compound	symmetry	case	method	remark	result
reaction SiFClBrI(g) + e⁻ → SiFClI⁻(g) + Br(g)	-	-	B2GP-PLYP-D3(BJ)//ωB97X-D3(BJ)	not checked against measurements	thermochemical threshold energy at 0 K 0.95 eV
Al3Sc	Pm-3m	randomly placed interstitial H atoms, 5.8 per 100 lattice sites, begun on the site that a DFT search chose	PBEsol	the interstitials may not be on their most stable site	shortest distance from H to the nearest H 2.46 Å; shortest distance from H to the nearest Sc 2.02 Å; shortest distance from H to the nearest Al 1.81 Å; shortest distance from Sc to the nearest Sc 3.95 Å; shortest distance from Sc to the nearest Al 2.73 Å; shortest distance from Al to the nearest Al 2.76 Å
gas-phase reaction CH2CHOH → C2H2 + H2O	-	-	transition-state theory on PBE0-D3(BJ) with Lindemann falloff	the same calculation in ωB97M-V missed its lab check on main-group rates	log10 of the rate constant in s⁻¹ (300 °C, in 100 Pa of N2) -16.6
reaction Ru(CH2CHCH2)2(cod)(g) + 14 O2(g) → Ru(s) + 14 CO2(g) + 11 H2(g)	-	cod: 1,5-cyclooctadiene	ωB97M(2) with measured sublimation enthalpies	the same calculation in ωB97M-V missed its lab check	reaction enthalpy at 298 K -57.80 eV
potassium metal	Cmcm	structure optimized with r2SCAN, axes chosen so that c > b > a	r²SCAN	in the main functional it relaxed into a higher symmetry	mean Fermi velocity 8.43 ×10⁵ m/s
monoclinic HfO2(010) between Pt(111) electrodes	-	Hf atom (bonded to 7 O at 2.00 to 2.27 Å; 5.2 Å into the monoclinic HfO2(010) from the electrode's outer plane) in a stack	LAK ΔSCF on r2SCAN geometries	atoms' shifts narrowly missed their lab check; one small model of the interface; the oxide's binding energies are probably too high	difference of the Hf 4f binding energy from that of gaseous HfF4 (the solid's counted from the Fermi level, and the gas's from the vacuum level) -8.73 eV
silicon (100) surface, 2×1 dimer reconstruction, with one hydrogen atom on each dimer atom	-	Si2H6 adsorbed, 1.18 nm² surface unit cell	ωB97M-V//r2SCAN+rVV10	not checked against measurements	molecular adsorption energy (negative if bound) -0.50 eV
wurtzite AlN with 4.17% Lu on the cation sublattice	-	σ = 0, monodomain, single SQS configuration, Al₄₆Lu₂N₄₈	r²SCAN	not checked against measurements	piezoelectric constant e33 1.53 C/m²; piezoelectric constant e31 -0.59 C/m²; piezoelectric constant e15 -0.31 C/m²; piezoelectric constant e31,f of a clamped film -1.07 C/m²
AsH3 adsorbed on bare CoSi2(111), ending in a Si-Co-Si trilayer	-	coverage 0.91 per nm², intact	vdW-DF2	-	shortest bond from adsorbate As to surface Co 2.42 Å
the gas-phase dissociative ionization e⁻ + InMe(NH3) → InMe⁺ + NH3 + 2 e⁻	-	-	CCSD(T)//ωB97X-D3(BJ)	not checked against measurements	thermochemical threshold energy at 0 K 7.73 eV
cuprite copper(I) oxide	-	Zn dopant on a Cu site, lowest-energy configuration for each charge state	HSE06	not checked against measurements	lowest principal value of the elastic dipole (positive if it expands the crystal) (charge +1, Fermi level at the valence band top) 1.7 eV; middle principal value of the elastic dipole (positive if it expands the crystal) (charge +1, Fermi level at the valence band top) 1.7 eV; highest principal value of the elastic dipole (positive if it expands the crystal) (charge +1, Fermi level at the valence band top) 2.9 eV
amorphous phase of InGaZnO₄ (270 K/ps quench)	-	O atom (neighbours Zn at 1.88 Å (which has 4 O), In at 2.15 Å (5 O), In at 2.21 Å (6 O), In at 2.49 Å (6 O)), quenched, defect-free, sample ID 4, 1 eV broadening applied, energy calibrant: measured ZnO peak	r2SCAN with a full core hole	such values missed their lab check; a learned potential made the glass	onset of the O K-edge absorption (where the cross-section reaches 0.25 Mb) 531.75 eV; centroid of the O K-edge absorption (over 528 to 548 eV) 538.06 eV; peak energy of the O K-edge absorption (1st of 4 peaks) 533.3 eV; peak energy of the O K-edge absorption (2nd of 4 peaks) 536.2 eV; peak energy of the O K-edge absorption (3rd of 4 peaks) 538.9 eV; peak energy of the O K-edge absorption (4th of 4 peaks) 543.5 eV
aqueous oxidation of the Si-Si bond of SiH2-Si on an edge of a ten-atom cage cut from silicon and capped with H, as on a (100) face (a cluster model of silicon) by peracetic acid	-	3 additional explicit water molecules, 1 M etchant, single-step oxidation	ωB97M-V/SMD//B3LYP-D4	this method missed its lab check	Gibbs energy of the reactant complex relative to the separated reactants (25 °C) 23.4 kJ/mol; Gibbs energy of the transition state relative to the separated reactants (2 Si-O bonds form, Si-Si breaks, O-O breaks and H transfer, 25 °C) 120.6 kJ/mol; Gibbs energy of the product complex relative to the separated reactants (25 °C) -445.3 kJ/mol
isolated neutral Mg–La atom pair	-	energies in the center-of-mass system, collision at zero impact parameter, lowest state found	scalar-relativistic MP2	not checked against measurements	distance of closest approach (at 3000 eV) 0.3627 Å
surface step CHC* + O* → C2* + OH* on the (0001) face of cobalt	-	-	harmonic transition-state theory on r2SCAN+rVV10//rev-vdW-DF2	the same calculation in rev-vdW-DF2 missed its lab check on barriers	log10 of the forward rate constant in s⁻¹ (200 °C, per site at unit coverages) 1.2; log10 of the forward rate constant in s⁻¹ (300 °C, per site at unit coverages) 3.3; log10 of the forward rate constant in s⁻¹ (400 °C, per site at unit coverages) 4.8; log10 of the backward rate constant in s⁻¹ (300 °C, per site at unit coverages) 7.1
SiMe3Cl adsorbed on hydroxylated α-Al2O3(0001), with 15.3 bridging OH per nm²	-	adsorbed as the whole molecule, 0.73 per square nanometre	r2SCAN+rVV10	-	shortest hydrogen bond (O-H···Cl, from the surface's H to the acceptor) 2.46 Å; largest change in Si-Cl bond length on adsorption 0.021 Å